Within PBE+D3(BJ), Sb₄S₄BrI₃ (No. 6) (uniaxially strained by -0.5% along [001]) is found to have an energy difference ΔE with respect to the unstrained lattice of 0.065 meV per atom and an axial stress under uniaxial loading (tensile positive) of -0.126 GPa. PbGe₃ (No. 12) (in the SnGe₃ lattice) was studied in PBEsol, where its DOS near E_F (about ±0.2 eV) equals 0.112 states/eV per atom. Ca2Cd6SiGe (P4mm) (-2.4% uniaxial strain along [001], other dimensions held) was studied in PBE, where its theoretical band gap E_g equals 0.00 eV. cubic antiperovskite ZnFe₃C was studied in PBEsol, where its DOS near E_F (about ±0.2 eV) equals 0.689 states/eV per atom, its spin polarization near the Fermi level equals -71.70 % and its largest single-site spin moment (m_max) equals 1.428 μB. Within PET-OMat-S (machine-learned potential), NiRuSi₄ (No. 12) is found to have a cell volume per atom of 14.0 Å³/atom. Sn₂SrCaO₆ (No. 123) was studied in PET-OMAD-S (machine-learned potential) (remark: without LO-TO splitting), where its highest optical phonon frequency at Γ equals 802 1/cm. Within PBE+D3(BJ), SnO (Pmn21) is found to have a Voigt–Reuss–Hill shear modulus of 12.95 GPa, a Young's modulus E in the Hill approximation of 31.92 GPa and an energy relative to the P4/nmm phase of 84.55 meV per atom. Within PBEsol, TiZrBa₂O₆ (No. 225) (+0.8% biaxial strain parallel to (110)) (remark: doubtful) is found to have a static relative permittivity of 145.8. MoWSe₃Te (No. 156) was studied in r2SCAN, where its theoretical smallest direct gap equals 0.847 eV. Within revTPSS, ZrAl₂BaO₆ (No. 155) is found to have a theoretical band gap E_g of 3.17 eV. GeBiSbTe4 (C2/m) (+1% biaxial strain in the (010) plane, other dimensions held) was studied in LDA (remark: doubtful: the average over energy may be far from the value at the Fermi level itself, and can even change the other way), where its DOS near E_F (about ±0.4 eV) equals 0.440 states/eV per atom. Within r2SCAN, AlW₂Hf₂C₃ (No. 164) (-3% biaxial strain parallel to (0001)) is found to have an ε_⊥ (normal to the (0001) plane) of 2.014 %.